Formula & Symmetry & Functional & Result \\
\hline
Ba8PdPtAg2 & P2/m & r²SCAN & electrons per atom (filled shells, Ag 4d) 9.9; band centre from the Fermi level (filled shells, Ag 4d) -5.22 eV \\
K$_2$Ce$_2$MgSe$_6$ & C2/m & r2SCAN+rVV10 & electrons per atom (filled shells, K 3p) 6.0; band centre from the valence band top (filled shells, K 3p) -12.80 eV; electrons per atom (filled shells, Ce 5d) 2.1; electrons per atom (filled shells, Ce 4f) 1.0; band centre from the valence band top (filled shells, Ce 4f) -0.38 eV; electrons per atom (filled shells, Se 4p) 4.7 \\
C7H5AgN4 & P21/c & r2SCAN+rVV10 & electrons per atom (filled shells, Ag 4d) 9.9; band centre from the valence band top (filled shells, Ag 4d) -1.40 eV; electrons per atom (filled shells, C 2p) 2.8; band centre from the valence band top (filled shells, C 2p) -4.74 eV; electrons per atom (filled shells, N 2p) 3.4; band centre from the valence band top (filled shells, N 2p) -4.52 eV \\
Ba$_3$Mg$_2$In$_9$ & Immm & r²SCAN & electrons per atom (filled shells, Ba 5p) 5.9; band centre from the Fermi level (filled shells, Ba 5p) -14.03 eV; electrons per atom (filled shells, In 5s) 1.3; band centre from the Fermi level (filled shells, In 5s) -5.64 eV; electrons per atom (filled shells, In 5p) 2.5; band centre from the Fermi level (filled shells, In 5p) -2.55 eV \\
Nd$_2$OSeF$_2$ & P6$_3$/m & r²SCAN & electrons per atom (filled shells, Nd 5d) 1.3; band centre from the valence band top (filled shells, Nd 5d) -3.46 eV; electrons per atom (filled shells, O 2p) 4.8; band centre from the valence band top (filled shells, O 2p) -2.53 eV; electrons per atom (filled shells, Se 4p) 4.8; band centre from the valence band top (filled shells, Se 4p) -1.07 eV \\
Mn$_2$PtN & Pmmn & r²SCAN & electrons per atom (filled shells, Mn 3d) 5.4; band centre from the Fermi level (filled shells, Mn 3d) -3.38 eV; electrons per atom (filled shells, Pt 5d) 9.1; band centre from the Fermi level (filled shells, Pt 5d) -3.27 eV; electrons per atom (filled shells, N 2p) 4.4; band centre from the Fermi level (filled shells, N 2p) -5.44 eV \\
Ba$_3$ZrSn$_2$O$_9$ & P-3m1 & r²SCAN & electrons per atom (filled shells, Sn 5p) 0.9; band centre from the valence band top (filled shells, Sn 5p) -3.67 eV; electrons per atom (filled shells, O 2p) 5.2; band centre from the valence band top (filled shells, O 2p) -1.67 eV \\
CrTiO$_4$ & P2/c & r2SCAN+U & electrons per atom (filled shells, Cr 3d) 3.9; band centre from the valence band top (filled shells, Cr 3d) -3.42 eV; electrons per atom (filled shells, Ti 3d) 1.9; band centre from the valence band top (filled shells, Ti 3d) -4.09 eV; electrons per atom (filled shells, O 2p) 4.9; band centre from the valence band top (filled shells, O 2p) -3.49 eV \\
Zn(HSeO3)2 & P21/c & r²SCAN & electrons per atom (filled shells, O 2p) 5.0; band centre from the valence band top (filled shells, O 2p) -2.87 eV \\
LaHfCo & P4/nmm & r²SCAN & electrons per atom (filled shells, Co 3d) 7.9; band centre from the Fermi level (filled shells, Co 3d) -1.72 eV \\
Y$_2$Ti$_2$O$_7$ (yttrium dititanate) & P2$_1$ & r²SCAN & electrons per atom (filled shells, Y 4d) 1.1; band centre from the valence band top (filled shells, Y 4d) -2.56 eV; electrons per atom (filled shells, Ti 3d) 2.0; band centre from the valence band top (filled shells, Ti 3d) -2.87 eV; electrons per atom (filled shells, O 2p) 4.9; band centre from the valence band top (filled shells, O 2p) -1.97 eV \\
Ba3In2Sb4 & C2/m & r2SCAN+rVV10 & electrons per atom (filled shells, Ba 5p) 6.0; band centre from the Fermi level (filled shells, Ba 5p) -13.88 eV; electrons per atom (filled shells, In 5s) 1.2; band centre from the Fermi level (filled shells, In 5s) -6.10 eV; electrons per atom (filled shells, In 5p) 1.9; electrons per atom (filled shells, Sb 5s) 1.7 \\